Simulation summary

* monoclinic HfO2 [P21/c], S on O's site next to Ti on Hf's site, charge +4, at a 3-fold site of O, C1 symmetry, local vibrational mode: the highest of 2, mainly a stretch of O-S: r2SCAN fractional contribution to the kinetic energy of the mode from one oxygen atom located 1.56 Å from the defect sulfur 0.66, KE(defect S)/KE(mode) 0.28
* α-cristobalite SiO2(101) with 4.9 single silanols per nm², reaction Al-O-H* + SiMe3(NMe2) → Al-O-SiMe3* + HNMe2 (next cycle's ligand exchange; following O-H* + AlMe3 → O-AlMe2* + CH4 and then O-AlMe2* + H2O → O-AlMe(OH)* + CH4 and then O-AlMe(OH)* + H2O → O-Al(OH)2* + CH4; the grafted Al is bonded to one O and one OH of the surface), 1.63 nm² cell: r²SCAN+rVV10 (remark: the saddle covers only a later part of the step; the starting surface has a lower form; charges from the smooth valence density) Bader charge Q$_{B}$ (reacting Si, TS) 2.87 e, Bader charge Q$_{B}$ (reacting N, TS) -1.29 e
* aqueous [Sr(NH$_{2}$OH)(OH)(H$_{2}$O)$_{6}$]⁺ ion, dodecahedral, singlet, ligand bound by 1 amine N, protonated at O on N; ligand, in any protonation state: hydroxylamine: ωB97M-V/SMD//B3LYP-D4 with no outer waters HOMO level -9.437 eV, energy of the lowest unoccupied molecular orbital (which may be diffuse) 0.335 eV, gas-to-solution transfer energy (continuum solvent model) -384.6 kJ mol⁻¹, dipole moment relative to the centre of mass 16.50 D
* gas-phase dissociative electron attachment e⁻ + Co(MeCp)(chd) → Co(MeCp)⁻ + chd, chd: 1,3-cyclohexadiene: PBE0-D3(BJ)//ωB97X-D3(BJ) (remark: not checked against measurements) 0 K thermochemical limit for the reaction 1.72 eV
* the reaction HfHCpCl2* → HfHCl2* + (Cp)* on Hf/N-terminated HfN(100): rev-vdW-DF2 (remark: DFT didn't follow the whole path) TS Hf···C distance (bond cleavage) 2.43 angstrom, magnitude of the imaginary frequency at the transition state in the rigid-slab approximation 89 cm⁻¹, Q$_{ads}$^TS (Bader, net) -1.07 e, ZPE correction to the forward barrier -0.10 eV
* the reaction cyclo[C(CH2CH3)CH2CH2CH2CH]* → cyclo[C(CH2CH3)CH2CH2CHCH]* + H* on Al-terminated NiAl(100): rev-vdW-DF2 TS C···H distance (bond cleavage) 1.86 angstrom, magnitude of the imaginary frequency at the transition state in the rigid-slab approximation 469 cm⁻¹, Q$_{ads}$^TS (Bader, net) -1.57 e, ZPE correction to the forward barrier -0.15 eV
* non-crystalline SiO$_{2}$ layer over a non-crystalline InGaZnO$_{4}$ underlayer, O atom (bonded to 1 H at 0.97 Å, 1 Si at 1.67 Å and 1 Zn at 2.05 Å; bonded to the added H; at the interface) at interstitial H (charge +1; 0.6 Å into the amorphous SiO2 from the interface) in a stack: PBEsol ΔSCF on HSE06 geometries (remark: atoms' shifts narrowly missed their lab check; one small model of the interface) O 1s BE shift vs. the same atom without the defect 3.39 eV, O 1s core-level shift in the initial-state approximation, with respect to the same atom in the absence of the defect 2.75 eV, O 1s ΔBE, final-state part (with defect minus without, same atom) 0.64 eV
* AlN, native N interstitial (N$_\text{i}$), net spin 1 μB at charge +2 and 2 μB at charge +1: r²SCAN + one-dimensional multiphonon theory with HSE06 coupling (remark: one charge would lose its carrier to a band; other routes probably dominate; depends on where the coupling is taken; such values missed their lab check badly, and real capture can be far faster) direct non-radiative multiphonon capture cross-section for holes at room temperature, defect initially in charge state +1 1.1e-23 cm²
* amorphous InGaZnO$_{4}$ surface with OH at an areal density of 6.9 nm⁻², surface O atom (bonded to Ga and In, and to Zr of the adsorbate; 0.4 Å below the adsorbate-free surface's top heavy atom) beside the adsorbed product of the step O-Zr(C5H5)(NMe2)2* + H2O → O-Zr(C5H5)(NMe2)(OH)* + HNMe2 (earlier: ZrCp(NMe2)3 binds at O-H and loses NMe2 as HNMe2), coverage 0.86 per nm²: HSE06 ΔSCF on r²SCAN+rVV10 geometries (remark: its lab check passed, but had no case like this; one small patch, and a learned potential made the glass; the surface is metastable, as it has a lower form; the product may have lower forms) BE(O 1s) relative to E$_{vac}$ of the surface prior to adsorption (single-line experimental calibration) 534.79 eV, O 1s CLS relative to the substrate component 0.25 eV
* Ta$_{2}$N [P$\bar{3}$1m], vacancy-assisted Sc migration, on Ta's site, paired with a vacancy of Ta: PBEsol on r²SCAN geometries (remark: the same calculation in r2SCAN missed its lab check) activation energy of diffusion at a fixed vacancy concentration 3.76 eV
* a parallel bilayer of GaSe-type AlS on GaS in AbbA AbbA stacking, sites lettered from the bottom, anions in capitals, strained to a common lattice: rev-vdW-DF2 (remark: not checked against measurements) E$_{rel}$ (reference: AbbA BccB stacking) 60.94 meV per unit cell, perpendicular distance between facing atomic planes of neighbouring layers 3.728 angstrom, electrostatic potential of the top vacuum region relative to the bottom one 10.9 mV
* amorphous Ga-Zn oxide (Ga:Zn = 1:5), O atom (bonded to 4 Zn; 2.69 Å from the defect) at an O vacancy holding one H (charge +1; as H on metal; the missing O was bonded to 1 Ga and 3 Zn; nearest metals Ga at 1.8 Å, Zn at 2.1 Å, Zn at 2.6 Å, Zn at 2.8 Å and Ga at 3.2 Å): r2SCAN (remark: such values missed their lab check; a learned potential made the glass) C_Q(¹⁷O) -3.02 MHz, EFG asymmetry parameter η 0.85
* Si(100)-(2×1), with one OH and one H on each dimer, and every OH on the same side of the row, C atom (in C12H31MoN4; bonded to N and 3 C; one of 2 alike) of reacted Mo(NtBu)2(NMe2)2 (turned into C12H31MoN4 (with H from the slab, on O)), coverage 0.42 per nm²: HSE06 ΔSCF on r²SCAN+rVV10 geometries (remark: its lab check passed, but had no case like this; the surface is metastable, as it has a lower form; other products may be lower) BE(C 1s) relative to E$_{vac}$ of the surface prior to adsorption (single-line experimental calibration) 290.87 eV
* the intermediate in the aqueous oxidation of the Si-Ge bond of Si(OH)3-GeH3 (a cluster model of SiGe) by H2O2 with NH3, 3 further explicit waters, etchant at 1 mol/L, its parts already together, multistep oxidation; at this point: adduct: ωB97M-V/SMD//B3LYP-D4 Wiberg bond order between the central Si and the leaving Ge 0.79, IAO charge on the central Si atom 1.57 e, leaving Ge atom charge (IAO) 0.07 e
* 4H-SiC [P63mc], W on C's site, 4H polytype, hexagonal (h) C site, charge +2, W relaxed off the site, like an interstitial beside a vacancy, no free-carrier scattering, 1e20 defects/cm³, 300 K, relaxation-time approximation: HSE06 (partly with r²SCAN force constants) + T-matrix and Boltzmann transport (remark: the same calculation in r2SCAN missed its lab check on dopants that give free carriers; the defect's scattering is probably a little low; from a small supercell, whose images affect the defect strongly) cut-off frequency below which phonon modes account for 50% of the lattice heat conduction 2.1 THz, phonon mean free path at 50% cumulative thermal conductivity 530 nm
* Sn_6 cluster adsorbed on Rh(111), unreacted with the surface: RPBE (remark: the same calculation in r2SCAN+rVV10 missed its lab check; a larger cell may hold a lower, longer shape; the program warned about an electronic state) ΔE(upright or heaped − flat-lying) 1.58 eV